Compound; System; Method; Remark; Electron affinity (EA) [eV]
PTeAsSe2; nanosheet, +3% in-plane uniaxial strain perpendicular to the shortest lattice vector; LAK; doubtful; 4.53
Bi2Se3 (bismuth triselenide); nanosheet; r2SCAN; -; 4.37
GeSb2SeTe3; nanosheet; PBEsol; doubtful; 4.78
CaH4ZnO4; nanosheet, both in-plane lattice constants changed by -1%; PBE; -; 1.50
AgBr (silver monobromide); nanosheet; PBE; -; 4.48
CaSnO2; nanosheet; HSE06@PBE; -; 1.82
As; sheet; PBEsol; -; 3.87
GeS; sheet, +0.75% biaxial strain in its plane; RPBE; -; 3.14